First-principles data

PBEsol predicts that ScPd2Ga in Cmcm has a θD^el of 305.5 K.

revPBE0 gives Li₂UO₄ in Cmmm (remark: doubtful: it relaxed to a cell whose proportions differ from the given one's by over 8%) a θD^el of 282.6 K.

PBEsol gives La3Ru2Pb3 in C2/m a θD^el of 198.1 K.

PBEsol predicts that Ba₄RuAu in C2/m has a θD^el of 101.0 K.

PBEsol predicts that Pb₃S₂Se in C2/c has a θD^el of 221.3 K.

PET-OMat-S (machine-learned potential) gives Al₄GaAs₅ in I4̄ a θD^el of 368.8 K.

PET-MAD-S 1.6 (machine-learned potential) predicts that LaSbS in P4/nmm has a θD^el of 279.7 K.

r2SCAN gives InAlB₂N₄ in I4̄2m a θD^el of 855.0 K.